Simulation summary

Crystal	Space group	Method	Modulus of rigidity (Hill average) [GPa]	Young's modulus (Voigt–Reuss–Hill average) [GPa]	Elastic stiffness coefficient c11 [GPa]	Elastic stiffness coefficient c12 [GPa]	Elastic stiffness coefficient c44 [GPa]	Voigt-Reuss-Hill Poisson ratio ν_VRH
ScCo3B	Pm-3m	MACE-MPA-0 (machine-learned potential)	82.71	213.9	331.0	93.36	64.66	0.293